First-principles data

r2SCAN+rVV10 predicts that the etch step (*CH2)SiF3 + HF(g) + NH3(g) → *CH3 + NH3(g) + SiF4(g) (HF breaking the last Si-C back bond, with NH3 as the proton's relay) on α-cristobalite SiO2(101) with 4.9 single silanols per nm² (1.63 nm² cell) (remark: the saddle covers only a later part of the step) has an out-of-plane dipole change per cell at the transition state (relative to the surface before reaction, positive outwards) of -0.27 e Å.
r2SCAN meta-GGA gives the complex formed by a Si dopant on an In site and an Al dopant on an In site in bixbyite indium oxide (charge +1, C1 symmetry, local vibrational mode: the highest of 8 found about its light atoms, mainly a stretch of O-Si) (remark: the structure may be metastable in r2SCAN; the defect has a further local mode, which wasn't calculated) a fractional contribution of the defect's silicon atom to the kinetic energy of the mode of 0.45, a mode kinetic energy fraction on O at 1.67 Å from the defect's Si of 0.38, a mode kinetic energy fraction on O at 1.69 Å from the defect's Si of 0.05, a mode kinetic energy fraction on O at 1.70 Å from the defect's Si of 0.05 and an angle between ⟨111⟩ and the displacement of the defect Si atom of 19 °.
CCSD(T)//ωB97X-D3(BJ) predicts that the gas-phase dissociative ionization e⁻ + BCl2(NEt2) → BCl2 + NEt2⁺ (rearranged) + 2 e⁻ (remark: not checked against measurements) has a thermochemical reaction threshold ΔE(0 K) of 10.53 eV.
HSE06 hybrid DFT predicts that the complex formed by an interstitial H atom and a Li dopant on a Ga site in gallium nitride (GaN) (charge +1, spin 1, about Cs symmetry, nucleus: N with 3 Ga at 1.95 to 1.99 Å and 1 Li at 2.05 Å, with the most spin, mean of 2 alike) has an isotropic part of the nitrogen-14 hyperfine tensor of 11.9 MHz, a nitrogen-14 anisotropic hyperfine parameter (A∥ − a)/2 of 17.3 MHz, a quadrupolar coupling constant CQ for nitrogen-14 of 4.31 MHz, an electric field gradient asymmetry parameter of 0.05, a net unpaired spin inside the atomic Voronoi polyhedron of 0.740 electrons and a local s-channel spin population (PAW-sphere projection) of 0.018 electrons.
HSE06 hybrid DFT gives the complex formed by a Ge dopant on a La site and a F dopant on an O site in hexagonal lanthanum oxide (charge +1, spin 1/2, on the O site with 6 La at a mean 2.73 Å, about Cs symmetry, nucleus: F with 5 La at 2.54 to 2.91 Å, part of the defect, 3.3 Å from the atom with the most spin) (remark: this charge is never the stable one; in a test radical the isotropic part was over 25% off the all-electron value) a ¹⁹F hyperfine A-tensor eigenvalue with the smallest absolute value of 29.5 MHz, a ¹⁹F hyperfine A-tensor eigenvalue with the second-largest absolute value of 29.6 MHz, a principal value of A(¹⁹F) with the largest magnitude of 49.0 MHz and a core-electron contribution A1c to the ¹⁹F Fermi contact term of -2.86 MHz.
DFT (PBEsol) gives the band of the rock of NH2 bonded to Si (3 modes per cell) at the reacting site before the step N-H* + Mo(NtBu)2(NMe2)2 → N-Mo(NtBu)2(NMe2)* + HNMe2 on β-Si3N4(0001) functionalized with NH2 at 6.0/nm² and NH at 6.0/nm² (1.5 nm² cell) (remark: such values missed their lab check in r2SCAN+rVV10) an intensity-weighted harmonic frequency ΣI_iω_i/ΣI_i of 869 cm⁻¹.
transition-state theory on r2SCAN+rVV10 predicts that the reaction Ga(C2H5)2* → GaC2H5* + H* + C2H4(g) (β-hydride elimination; the group's β H atom goes to a surface As atom that is two bonds from its site) at a threefold atom at the trench's edge and the dimer atom that it bears (Ga-H and As-Ga(C2H5)2) on GaAs (001) (beta2(2x4) reconstruction, otherwise clean) (2.55 nm² cell) (remark: not checked against measurements) has a log10 of the rate constant in s⁻¹ from the start of the path at 400 °C of -3.1, a log10 of the rate constant in s⁻¹ from the start of the path at 550 °C of -0.1 and a log10 of the rate constant in s⁻¹ from the start of the path at 700 °C of 1.9.
r2SCAN meta-GGA gives B on W's site in amorphous W50Si20N30 (mean over sites) (remark: not checked against measurements; a learned potential made the glass; some hops don't start from their lowest state; some hops differ from the host atom's; only 2 sites gave a value; sites were chosen for an easy hop of the host's atom) a binding energy to a neighboring W vacancy (positive = attractive) of -0.11 eV and a vacancy-hop activation energy relative to W self-diffusion (migration barrier difference minus binding energy) of 0.23 eV.
r2SCAN+rVV10 gives the reaction W-O + HCl → W-Cl + H-O of one molecule with one W-O bond in vitreous WO3 (at one 1.69 Å bond picked as typical, with the attacked W bonded to 5 O, and the leaving O to 1 W) (remark: this method missed its lab check on reaction energies; a learned potential made the glass; its cells are open ones, with large voids; the search is unsure in glasses with a metal; the attacked bond doesn't fully break) a Gibbs free energy of reaction at 25 °C with each gas at 1 bar of 0.33 eV, a Gibbs free energy of reaction at 400 °C with each gas at 1 bar of 0.91 eV and a Gibbs free energy of reaction at 900 °C with each gas at 1 bar of 1.65 eV.
ωB97X-D3(BJ) gives the gas-phase formation of AlH2F and BH2F from AlHF2 and BH3 via ligand exchange a distance between the Al and F atoms of the reacting bond in the first reactant of 1.65 angstrom, a Mayer bond order in reactant 1 of the Al–F bond involved in the reaction of 1.11, an Al Hirshfeld charge (first reactant) of 0.72 e, a B–H interatomic distance for the bond undergoing reaction in the second reactant of 1.20 angstrom, a Mayer bond index for the B-H bond that reacts in the second reactant of 0.98 and a q_Hirshfeld(B) in reactant 2 of 0.18 e.
RPBE//rev-vdW-DF2 predicts that the loss of one I atom from adsorbed SiH3I to the Co/Si-terminated CoSi2(110) surface, leaving SiH3* and I* (remark: it probably has a faster way to split) has a reaction barrier measured from the adsorbed reactant of 0.09 eV and a TS energy vs. gas-phase reactant of -0.45 eV.
HSE06 ΔSCF on r2SCAN+rVV10 geometries gives a C atom (bonded to 2 H, C and Ru) of intact adsorbed RuCpEt(CO)2 on hydroxylated monoclinic ZrO2(-111), with 4.5 bridging OH per nm² (coverage 0.75 per nm²) (remark: its lab check passed, but had no case like this) a binding energy Eb of the carbon 1s level with respect to the vacuum level of the surface without adsorbates (calibrated to one measured line) of 289.28 eV.